DFT results

1. Na2SiO3 (sodium metasilicate) in Cmc2_1: HSE heat of formation -2.43 eV per atom; vs experiment: formation enthalpy = -363 kcal/mol (298 K)
2. strontium carbide-I: SCAN heat of formation -0.09 eV per atom; vs experiment: formation enthalpy = -84 kJ/mol, or -0.29 eV/atom (tetragonal)
3. h-yttrium manganite in P6_3cm: GGA-PBE heat of formation -2.66 eV per atom
4. Er2Ba3P4S16 in Pbcn: rev-vdW-DF2 heat of formation -1.25 eV per atom